DFT results

r²SCAN, on the structure from r²SCANh run on BiInO3 (Pna21) finished: electronic permittivity in r2SCAN = 5.37